DFT results

r2SCAN meta-GGA predicts that NaMnMoO4F (space group C2/c) has a net magnetic moment of 0.00 μB per atom.

r2SCAN meta-GGA gives Be2AlPN4 (space group I-42m) a net magnetic moment of 0.00 μB per atom.

r2SCAN meta-GGA predicts that Hf4PtSi5 (space group C2/m, no. 12) has a net magnetic moment of 0.00 μB per atom.

r2SCAN meta-GGA predicts that Ti6IrCu (space group Pm-3, no. 200) has a net magnetic moment of 0.00 μB per atom.